ωB97X-D3(BJ) run on the transition state of the gas-phase ligand exchange SiHF3 + SiH4 → SiH2F2 + SiH3F, singlet path finished: interatomic distance R(Si-F) of the incipient bond = 1.89 Å, MBO of the forming Si–F bond = 0.51